At the r²SCAN level, PdAgAuSe (C2/m) (2 + 2 superlattice) shows a mean bond length at the Ag site for 13-fold coordination of 3.112 Å and a mean bond length at the Au site for 13-fold coordination of 3.136 Å.